Calculated properties

Crystal	Symmetry	System	Functional	Remark	Result
dititanium nitride (Ti₂N)	P4₂/mnm	diffusion of interstitial Cl, at rest Cl takes a site of N and pushes that atom out, in the fastest direction, along [001], under 1 bar of Cl2, as if the solution stayed dilute and no compound formed	PBEsol + harmonic transition-state theory on rescaled r²SCAN geometries and vibrations	not checked against measurements; the lowest interstitial has a host atom off its site, which may take a high barrier to reach; in the undisturbed crystal it would dissolve less, bind to vacancies more strongly and perhaps move faster; one saddle of the network is mostly a move of host atoms, with an assumed prefactor; reaching this path from the most stable site may cost more	log₁₀[Φ/(atoms m⁻¹ s⁻¹)] at 100 °C -5.8; log₁₀[Φ/(atoms m⁻¹ s⁻¹)] at 400 °C 4.4; log₁₀[Φ/(atoms m⁻¹ s⁻¹)] at 800 °C 9.1
elemental tantalum (Ta)	Im-3m	diffusion of interstitial P, under 1 bar each of PH3 and H2, as if the solution stayed dilute and no compound formed	RPBE + harmonic transition-state theory on rescaled r²SCAN geometries and vibrations	not checked against measurements; beyond the dilute limit, so only a formal value	log₁₀[Φ/(atoms m⁻¹ s⁻¹)] at 800 °C 17.3
TiC	Fm-3m	N migration by the interstitial mechanism, at rest N takes a site of C and pushes that atom out, under 1 bar each of NH3 and H2, as if the solution stayed dilute and no compound formed	r²SCAN + harmonic transition-state theory	not checked against measurements; the lowest interstitial has a host atom off its site, which may take a high barrier to reach; in the undisturbed crystal it would dissolve less, bind to vacancies much more strongly and perhaps move faster	log₁₀[Φ/(atoms m⁻¹ s⁻¹)] at 100 °C -41.5; log₁₀[Φ/(atoms m⁻¹ s⁻¹)] at 400 °C -12.5; log₁₀[Φ/(atoms m⁻¹ s⁻¹)] at 800 °C 1.2
iridium(IV) oxide (IrO₂)	P4₂/mnm	diffusion of interstitial I, in the fastest direction, along [001], under 1 bar of I2, as if the solution stayed dilute and no compound formed	r²SCAN + harmonic transition-state theory	not checked against measurements; the small cell strains the interstitial, raising its energy; in at least one functional the barrier is too small to resolve; reaching this path from the most stable site may cost more	log₁₀[Φ/(atoms m⁻¹ s⁻¹)] at 100 °C -104.0; log₁₀[Φ/(atoms m⁻¹ s⁻¹)] at 400 °C -50.2; log₁₀[Φ/(atoms m⁻¹ s⁻¹)] at 800 °C -25.2
Co	Fm-3m	P migration by the interstitial mechanism, ferromagnetic, under 1 bar of P2, as if the solution stayed dilute and no compound formed	r²SCAN + harmonic transition-state theory on rescaled RPBE geometries and vibrations	not checked against measurements; this functional tends to overestimate metals' moments	log₁₀[Φ/(atoms m⁻¹ s⁻¹)] at 100 °C -17.1; log₁₀[Φ/(atoms m⁻¹ s⁻¹)] at 400 °C -1.3; log₁₀[Φ/(atoms m⁻¹ s⁻¹)] at 800 °C 6.1
molybdenum mononitride (MoN)	Pnma	diffusion of interstitial F, in the fastest direction, along [010], under 1 bar each of HF and H2, as if the solution stayed dilute and no compound formed	r²SCAN+rVV10 + harmonic transition-state theory on rescaled r²SCAN geometries and vibrations	not checked against measurements; the defect's cell may have distorted, which slightly raises its energy; the small cell strains the saddle, raising its energy	log₁₀[Φ/(atoms m⁻¹ s⁻¹)] at 100 °C -63.0; log₁₀[Φ/(atoms m⁻¹ s⁻¹)] at 400 °C -27.4; log₁₀[Φ/(atoms m⁻¹ s⁻¹)] at 800 °C -10.8
zirconium(III) nitride (ZrN)	Fm-3m	diffusion of interstitial S, at rest S takes a site of N and pushes that atom out, under 1 bar each of H2S and H2, as if the solution stayed dilute and no compound formed	r²SCAN+rVV10 + harmonic transition-state theory on rescaled r²SCAN geometries and vibrations	not checked against measurements; the lowest interstitial has a host atom off its site, which may take a high barrier to reach; in the undisturbed crystal it would dissolve less, bind to vacancies much more strongly and perhaps move faster; the small cell strains the interstitial, raising its energy; the small cell strains the saddle, raising its energy; a lower path may have been missed	log₁₀[Φ/(atoms m⁻¹ s⁻¹)] at 100 °C -96.2; log₁₀[Φ/(atoms m⁻¹ s⁻¹)] at 400 °C -44.6; log₁₀[Φ/(atoms m⁻¹ s⁻¹)] at 800 °C -20.5
Ni3Si	Pm-3m	S migration by the interstitial mechanism, under 1 bar each of H2S and H2, as if the solution stayed dilute and no compound formed	r²SCAN+rVV10 + harmonic transition-state theory on rescaled r²SCAN geometries and vibrations	not checked against measurements; the small cell strains the interstitial, raising its energy; the small cell strains the saddle, raising its energy; one hop wasn't confirmed by a DFT saddle, so a barrier may be higher	log₁₀[Φ/(atoms m⁻¹ s⁻¹)] at 100 °C -45.1; log₁₀[Φ/(atoms m⁻¹ s⁻¹)] at 400 °C -16.1; log₁₀[Φ/(atoms m⁻¹ s⁻¹)] at 800 °C -2.6
zirconium disilicide (ZrSi₂)	Cmcm	diffusion of interstitial P, at rest P takes a site of Si and pushes that atom out, in the fastest direction, along [100], under 1 bar of P2, as if the solution stayed dilute and no compound formed	r²SCAN+rVV10 + harmonic transition-state theory on rescaled r²SCAN geometries and vibrations	not checked against measurements; one saddle of the network is mostly a move of host atoms, with an assumed prefactor; a lower path may have been missed	log₁₀[Φ/(atoms m⁻¹ s⁻¹)] at 100 °C -22.5; log₁₀[Φ/(atoms m⁻¹ s⁻¹)] at 400 °C -4.7; log₁₀[Φ/(atoms m⁻¹ s⁻¹)] at 800 °C 3.6
V	Im-3m	F migration by the interstitial mechanism, under 1 bar of F2, as if the solution stayed dilute and no compound formed	PBEsol + harmonic transition-state theory on rescaled r²SCAN geometries and vibrations	not checked against measurements; run without spin, though r2SCAN would give the crystal moments; beyond the dilute limit, so only a formal value	log₁₀[Φ/(atoms m⁻¹ s⁻¹)] at 100 °C 36.0; log₁₀[Φ/(atoms m⁻¹ s⁻¹)] at 400 °C 27.9; log₁₀[Φ/(atoms m⁻¹ s⁻¹)] at 800 °C 24.2
tantalum(IV) carbide (TaC)	Fm-3m	diffusion of interstitial I, at rest I takes a site of C and pushes that atom out, under 1 bar of I2, as if the solution stayed dilute and no compound formed	RPBE + harmonic transition-state theory on rescaled r²SCAN geometries and vibrations	not checked against measurements; the small cell strains the interstitial, raising its energy; the small cell strains the saddle, raising its energy; a lower path may have been missed	log₁₀[Φ/(atoms m⁻¹ s⁻¹)] at 100 °C -240.6; log₁₀[Φ/(atoms m⁻¹ s⁻¹)] at 400 °C -125.7; log₁₀[Φ/(atoms m⁻¹ s⁻¹)] at 800 °C -72.3
Ru2Al3	I4/mmm	B migration by the interstitial mechanism, in the fastest direction, within the (001) plane, under 1 bar each of B2H6 and H2, as if the solution stayed dilute and no compound formed	r²SCAN + harmonic transition-state theory	not checked against measurements	log₁₀[Φ/(atoms m⁻¹ s⁻¹)] at 100 °C -10.0; log₁₀[Φ/(atoms m⁻¹ s⁻¹)] at 400 °C 6.7
dinickel silicide (Ni₂Si)	Pnma	diffusion of interstitial S, in the fastest direction, along [010], under 1 bar each of H2S and H2, as if the solution stayed dilute and no compound formed	r²SCAN+rVV10 + harmonic transition-state theory on rescaled r²SCAN geometries and vibrations	not checked against measurements; the small cell strains the interstitial, raising its energy; the small cell strains the saddle, raising its energy; an unconverged hop may be higher	log₁₀[Φ/(atoms m⁻¹ s⁻¹)] at 100 °C -44.1; log₁₀[Φ/(atoms m⁻¹ s⁻¹)] at 400 °C -15.9; log₁₀[Φ/(atoms m⁻¹ s⁻¹)] at 800 °C -2.7
pentatitanium trisilicide (Ti₅Si₃)	P6₃/mcm	diffusion of interstitial H, no tunneling, in the fastest direction, along [001], under 1 bar of H2, as if the solution stayed dilute and no compound formed	RPBE + harmonic transition-state theory on rescaled r²SCAN geometries and vibrations	not checked against measurements; beyond the dilute limit, so only a formal value	log₁₀[Φ/(atoms m⁻¹ s⁻¹)] at 100 °C 19.2; log₁₀[Φ/(atoms m⁻¹ s⁻¹)] at 400 °C 18.9
rhodium aluminide (RhAl)	Pm-3m	diffusion of interstitial I, under 1 bar each of HI and H2, as if the solution stayed dilute and no compound formed	r²SCAN + harmonic transition-state theory	not checked against measurements; the small cell strains the interstitial, raising its energy; the small cell strains the saddle, raising its energy	log₁₀[Φ/(atoms m⁻¹ s⁻¹)] at 100 °C -164.0; log₁₀[Φ/(atoms m⁻¹ s⁻¹)] at 400 °C -83.5; log₁₀[Φ/(atoms m⁻¹ s⁻¹)] at 800 °C -46.0
tungsten monocarbide (WC)	P-6m2	diffusion of interstitial Br, at rest Br takes a site of C and pushes that atom out, in the fastest direction, within the (001) plane, under 1 bar each of HBr and H2, as if the solution stayed dilute and no compound formed	r²SCAN+rVV10 + harmonic transition-state theory on rescaled r²SCAN geometries and vibrations	not checked against measurements; the small cell strains the interstitial, raising its energy; the small cell strains the saddle, raising its energy; one saddle of the network is mostly a move of host atoms, with an assumed prefactor; a lower path may have been missed	log₁₀[Φ/(atoms m⁻¹ s⁻¹)] at 100 °C -222.1; log₁₀[Φ/(atoms m⁻¹ s⁻¹)] at 400 °C -115.7; log₁₀[Φ/(atoms m⁻¹ s⁻¹)] at 800 °C -66.2
titanium diboride (TiB₂)	P6/mmm	diffusion of interstitial N, in the fastest direction, along [001], under 1 bar of N2, as if the solution stayed dilute and no compound formed	r²SCAN + harmonic transition-state theory	not checked against measurements; one hop wasn't confirmed by a DFT saddle, so a barrier may be higher; reaching this path from the most stable site may cost more	log₁₀[Φ/(atoms m⁻¹ s⁻¹)] at 100 °C -50.7; log₁₀[Φ/(atoms m⁻¹ s⁻¹)] at 400 °C -20.2; log₁₀[Φ/(atoms m⁻¹ s⁻¹)] at 800 °C -6.1
TiTaN₂	I4₁/amd	diffusion of interstitial O, on the way O takes a site of N and pushes that atom out, in the fastest direction, along [001], under 1 bar of O2, as if the solution stayed dilute and no compound formed	r²SCAN + harmonic transition-state theory	not checked against measurements; the real crystal is probably full of vacancies, unlike this ideal one; one saddle of the network is mostly a move of host atoms, with an assumed prefactor	log₁₀[Φ/(atoms m⁻¹ s⁻¹)] at 100 °C -6.9; log₁₀[Φ/(atoms m⁻¹ s⁻¹)] at 400 °C 3.9; log₁₀[Φ/(atoms m⁻¹ s⁻¹)] at 800 °C 9.0
Ni₂Al₃	P-3m1	diffusion of interstitial He, in the fastest direction, within the (001) plane, under 1 bar of He, as if the solution stayed dilute and no compound formed	RPBE + harmonic transition-state theory on rescaled r²SCAN geometries and vibrations	not checked against measurements	log₁₀[Φ/(atoms m⁻¹ s⁻¹)] at 100 °C -36.7; log₁₀[Φ/(atoms m⁻¹ s⁻¹)] at 400 °C -12.8; log₁₀[Φ/(atoms m⁻¹ s⁻¹)] at 800 °C -1.7
trimolybdenum silicide (Mo₃Si)	Pm-3n	diffusion of interstitial Ar, under 1 bar of Ar, as if the solution stayed dilute and no compound formed	RPBE + harmonic transition-state theory on rescaled r²SCAN geometries and vibrations	not checked against measurements; the small cell strains the interstitial, raising its energy	log₁₀[Φ/(atoms m⁻¹ s⁻¹)] at 100 °C -174.0; log₁₀[Φ/(atoms m⁻¹ s⁻¹)] at 400 °C -89.8; log₁₀[Φ/(atoms m⁻¹ s⁻¹)] at 800 °C -50.7
TiAlN₂	I4₁/amd	diffusion of interstitial Br, at rest Br takes a site of N and pushes that atom out, in the fastest direction, within the (001) plane, under 1 bar of Br2, as if the solution stayed dilute and no compound formed	r²SCAN + harmonic transition-state theory	not checked against measurements; the small cell strains the interstitial, raising its energy; the small cell strains the saddle, raising its energy; one saddle of the network is mostly a move of host atoms, with an assumed prefactor; a lower path may have been missed	log₁₀[Φ/(atoms m⁻¹ s⁻¹)] at 100 °C -174.6; log₁₀[Φ/(atoms m⁻¹ s⁻¹)] at 400 °C -89.4; log₁₀[Φ/(atoms m⁻¹ s⁻¹)] at 800 °C -49.9
rhodium monosilicide (RhSi)	Pnma	diffusion of interstitial P, at rest P takes a site of Si and pushes that atom out, in the fastest direction, along [010], under 1 bar of P2, as if the solution stayed dilute and no compound formed	PBEsol + harmonic transition-state theory on rescaled r²SCAN geometries and vibrations	not checked against measurements; the lowest interstitial has a host atom off its site, which may take a high barrier to reach; in the undisturbed crystal it would dissolve less, bind to vacancies more strongly and perhaps move faster; one saddle of the network is mostly a move of host atoms, with an assumed prefactor; one hop wasn't confirmed by a DFT saddle, so a barrier may be higher; reaching this path from the most stable site may cost more	log₁₀[Φ/(atoms m⁻¹ s⁻¹)] at 100 °C -15.4; log₁₀[Φ/(atoms m⁻¹ s⁻¹)] at 400 °C -1.0; log₁₀[Φ/(atoms m⁻¹ s⁻¹)] at 800 °C 5.7
TaSi2	P6222	S migration by the interstitial mechanism, at rest S takes a site of Si and pushes that atom out, in the fastest direction, along [001], under 1 bar of S2, as if the solution stayed dilute and no compound formed	PBEsol + harmonic transition-state theory on rescaled r²SCAN geometries and vibrations	not checked against measurements; one saddle of the network is mostly a move of host atoms, with an assumed prefactor; reaching this path from the most stable site may cost more	log₁₀[Φ/(atoms m⁻¹ s⁻¹)] at 100 °C -47.7; log₁₀[Φ/(atoms m⁻¹ s⁻¹)] at 400 °C -18.9; log₁₀[Φ/(atoms m⁻¹ s⁻¹)] at 800 °C -5.6
columbium carbide (NbC)	Fm-3m	diffusion of interstitial N, under 1 bar of N2, as if the solution stayed dilute and no compound formed	r²SCAN+rVV10 + harmonic transition-state theory on rescaled r²SCAN geometries and vibrations	not checked against measurements; the defect's cell may have distorted, which slightly raises its energy; the barrier differs much at the rougher settings that chose the path	log₁₀[Φ/(atoms m⁻¹ s⁻¹)] at 100 °C -43.9; log₁₀[Φ/(atoms m⁻¹ s⁻¹)] at 400 °C -16.2; log₁₀[Φ/(atoms m⁻¹ s⁻¹)] at 800 °C -3.3